{"formula": "Cu2GaAlO4", "sg": "P-3m1, no. 164", "case": "biaxial ε∥ = +0.8%, (0001) plane", "xc": "revTPSS", "strain energy per atom [meV per atom]": 0.863, "direction-averaged in-plane stress σip (positive for tension) [GPa]": 2.438}